Simulation summary

Task: estimate the r²SCAN result for GaAlP2 in R-3m (+1% biaxial strain in the (0001) plane).
Answer: volume 21.1 Å³/atom